Formula & Symmetry & System & Functional & Remark & Result \\
\hline
hydroxylated (1-102) surface of α-Al2O3 at OH coverages of 4.1 nm⁻² (terminal) and 4.1 nm⁻² (bridging) & - & band of the bend of OH bonded to Al (5 modes per cell), supercell cross-section 1.2 nm² & PBEsol & not checked against measurements; rough, from few k-points & IR intensity per cell summed over both in-plane directions 760 km/mol \\
Si(110) surface with all other sites capped by H & - & gain peak (mostly the antisymmetric stretch of H bonded to two Si) in the infrared difference spectrum (after less before, reacting groups only, field normal to the surface, 20 cm-1 line width) of the step SiH2Cl* → SiH* + HCl(g) (at two bonded surface atoms (Ge-SiH2Cl and Ge-H)), supercell cross-section 1.3 nm² & r2SCAN+rVV10 & the product may have lower forms & harmonic wavenumber 1597 1/cm \\
AlH(CH3)2* → AlH(CH3)* + CH3* on acac-precovered, Al-terminated θ-CuAl2(001) (2.2 acac/nm²) & - & 1.83 nm² cell, acac: acetylacetonate & harmonic transition-state theory on rev-vdW-DF2 & this method missed its lab check on clean surfaces' barriers; the surface itself rearranges; the layer rearranges into a lower form than its reference; the layer has a lower arrangement that the search missed; counts from the reactant's rearranged layer & log₁₀ of the forward rate constant k_f (s⁻¹) at 200 °C 12.4; log₁₀ of the forward rate constant k_f (s⁻¹) at 300 °C 12.5; log₁₀ of the forward rate constant k_f (s⁻¹) at 400 °C 12.5 \\
amorphous InGaZnO4 quenched at 270 K/ps & - & Ga atom (neighbours O at 1.85, 1.85, 1.90 and 1.90 Å; nearest metal Zn at 2.87 Å; 2.46 Å from the defect) at interstitial H (charge +1; as a hydroxyl; nearest metals Zn at 2.3 Å, Zn at 2.4 Å, Ga at 2.5 Å, Ga at 2.8 Å and In at 3.2 Å) & LAK ΔSCF on r2SCAN geometries & not checked against measurements; a learned potential made the glass; without the cell's charged background, about 0.2 eV higher per unit of positive charge & E_B(Ga 2p) − ⟨E_B(Ga 2p, defect-free film)⟩ 0.66 eV \\
amorphous carbon-doped silicon oxide (SiCOH) with a methyl/Si molar ratio of two thirds (represented by Si27C18O45H54) & - & reaction Si-CH3 + H2O → Si-OH + CH4 of one molecule with one Si-CH3 bond, one site picked for a low-lying TS, d(Si–C) = 1.83 Å, attacked Si bound to 3 O + 1 C, leaving C to 3 H + 1 Si, ∠Si–C–X = 111°, 111°, 111° & r2SCAN+rVV10 & not checked against measurements; the glass is a bond-switching model & energy of the molecular precursor state relative to the gas-phase molecule plus the empty glass -0.41 eV \\
reaction Mo(EtCp)2* + O* → Mo(EtCp)* + cyclo[C(CH2CH3)(O)CHCHCHCH]* on Mo(110) & - & - & rev-vdW-DF2 & this method puts whole depositions too far uphill & ΔE_rxn (species adsorbed separately) 1.57 eV \\
a single Ru adatom on monolayer MoS2 & - & - & PBEsol & the same calculation in r2SCAN+rVV10 missed its lab check on metal adatoms & adsorption energy referenced to the isolated gas-phase atom (negative if bound) -3.760 eV \\
α-quartz silicon(IV) oxide & - & complex formed by an O vacancy and substitutional P on the Si site (V_O–P_Si), charge +1, atom: O with 1 P at 1.56 Å and 1 Si at 1.69 Å, 1.6 Å from the defect & HSE06 ΔSCF on r2SCAN geometries & such values missed their lab check & O 1s core-level binding energy shift from the defect-free crystal 1.99 eV \\
clean amorphous HfO2 surface & - & etch step *Hf + *OH + HBr(g) → *Hf-Br + H2O(g) (HBr turning OH into H2O; once the site has reacted with 1 HBr), 1.19 nm^2 surface supercell & r2SCAN+rVV10 & one patch of a glass that a learned potential made & Bader charge on the reacting O atom in the transition state -1.29 e; Bader charge on the reacting Br atom in the transition state -0.52 e; Bader charge on the reacting H atom in the transition state 0.45 e \\
bare W(110) surface versus an amorphous Si3N4 surface with 4.3 NH2 per nm² and 4.3 NH per nm² & - & initial uptake of AlCl3 after the inhibitor aniline (100 Pa; a full layer wherever it stays), p_precursor = 10 Pa & transition-state theory on r2SCAN+rVV10 (no better than guessing on published processes) & this method missed its lab check on sticking probabilities; first steps on ideal surfaces, not a film's selectivity; one patch of a glass that a learned potential made; the slab has a lower form; this approach missed its lab check on selectivity; uptake on Si3N4 may be too high; uptake on W(110) may be too high & log10 of the W(110)/Si3N4 uptake rate ratio at 150 °C 0.0; log10 of the W(110)/Si3N4 uptake rate ratio at 250 °C 0.0; log10 of the W(110)/Si3N4 uptake rate ratio at 350 °C 0.0 \\
Pt2Sr & Fd-3m, cubic & at the r2SCAN equilibrium geometry & HSE06 & - & ρλ at constant λ 14.1 ×10⁻¹⁶ Ω m² \\
Mg-Hf co-doped wurtzite AlN with 8.33% Mg and 8.33% Hf on the cation sites & - & (0001)-oriented film at +1% biaxial strain, single Al40Mg4Hf4N48 special quasirandom structure & r2SCAN+rVV10 & - & cell volume normalised by the number of cation sites 22.03 Å3; c/a ratio 1.548; ū (cell-averaged internal parameter) 0.3900; σ_∥ (mean in-plane stress, tensile positive) 3.9 GPa \\
reaction Co(CO)3(NO)(g) + 2 SiH4(g) → CoSi2(s) + 3 CO(g) + 3/2 H2(g) + NH3(g) + H2O(g) & - & - & ωB97M-V with measured sublimation enthalpies and rev-vdW-DF2's formation energy of the solid & this method missed its lab check & ΔH_rxn(298 K) -5.24 eV \\
gaseous AlCl(NEtMe) & - & name: chloro(ethylmethylamido)aluminium & ωB97X-D3(BJ) & - & d(Al–Cl) 2.123 Å; d(Al–N) 1.782 Å; θ_Cl-Al-N 116 ° \\
HCl adsorbed on bare WC(0001), ending in W & - & coverage 1.14 per nm², intact & r2SCAN+rVV10 & at best metastable, as a reacted form is lower in r2SCAN+rVV10 & E_def(surface) 0.03 eV; distortion energy of the adsorbate, E_dist,ads 0.00 eV; interaction energy between the deformed adsorbate and the deformed surface -0.44 eV; change in nonlocal dispersion energy on adsorption -0.18 eV; zero-point vibrational energy difference upon adsorption 0.04 eV; highest harmonic wavenumber of the adsorbate 2781 1/cm \\
the aqueous cleavage of the Si-N bond of Si(OH)-NH at a corner of the cage Si4(NH)6, whose other corners bear H (a cluster model of silicon nitride) by F⁻ & - & 3 further explicit waters, etchant at 1 mol/L, associative path & ωB97M-V/C-PCM//B3LYP-D4 & this method missed its lab check; ωB97M-V's Si-N barriers are far below those from measured etch rates & ΔG‡ at 25 °C (maximum rise in G from the reactants or any prior minimum) 59.0 kJ mol⁻¹; log10 of the pseudo-first-order Eyring rate constant per bond in s⁻¹ at 25 °C and 1 mol/L etchant 2.5 \\